Computed values

crystal; symmetry; case; theory; remark; result; lab value
orthorhombic NiPtCo; Imm2, No. 44; -; EAM (force field); -; "G_H 56.77 GPa; polycrystalline Young's modulus (Hill) 155.9 GPa; polycrystalline Poisson's ratio ν (Hill average) 0.373; speed of sound (longitudinal, polycrystalline) 4.409 km s⁻¹; v_t (polycrystal) 1.984 km s⁻¹; Debye temperature from elastic wave velocities 290.9 K"; -
tetragonal ordered AlP0.2Sb0.8; I-4, No. 82; biaxial ε_∥ = +2.4%, (001) plane; DD-PBE0; -; calculated band gap 1.41 eV; -
Hf2SnS2Se4; P3m1; -; MN15; -; calculated smallest direct gap 3.432 eV; -
orthorhombic GeTiO4; Pmmm, No. 47; -; PBEsol; -; cell volume per atom 9.9 A^3/atom; -
ZrAuAl2; P4/mmm; -; MS-PBEl; -; cell volume per atom 17.4 A^3/atom; -
orthorhombic Pt3IrMo4; Amm2, No. 38; -; vdW-DF-cx; doubtful: it includes the strain energy of another functional's geometry; E_f -0.36 eV/atom; -
rhombohedral Ti2NP; R3m, No. 160; in the unit cell of Ti2NAs; r2SCAN; doubtful; "phonon-limited basal-plane resistivity at 300 K 29.04 μΩ-cm; c-axis electron-phonon resistivity at 300 K 34.51 μΩ-cm; electron-phonon mass enhancement parameter λ 0.112; electronic mean free path ℓ at 300 K 20.45 nm"; -
Ag5AuCu2; I4/mmm; -; WC; doubtful: it includes the strain energy of another functional's geometry; E_f 0.05 eV/atom; -
orthorhombic RuB2; -; -; HSE06; without LO-TO splitting; top zone-centre optical mode 855 1/cm; -
BeCd6SeTe6; R3m; -; PBEsol; -; cell volume per atom 31.7 A^3/atom; -
rhombohedral ordered Cd0.75Hg0.25SbAs; R3m, No. 160; -; PBEsol; -; cell volume per atom 24.4 A^3/atom; -
C15 ZrCr2; Fd-3m; -; r2SCAN; -; density of states N(E) averaged over approximately E_F ± 0.4 eV 0.770 states/eV per atom; -
La2TlO4F; C2/m; -; PBEsol; -; static ε_r 24.4; -
hexagonal RbI; P63/mmc, No. 194; -; PBEsol; -; bulk elastic modulus 11 GPa; RbI (Fm-3m): bulk modulus 11 GPa (300 K, from single-crystal elastic constants)
monoclinic ordered Cd0.75Hg0.25S0.25Se0.75; Pm, No. 6; -; PBEsol; -; bulk elastic modulus 54 GPa; -
cubic IrHf2Mg; Fm-3m, No. 225; -; PBEsol; -; bulk elastic modulus 147 GPa; -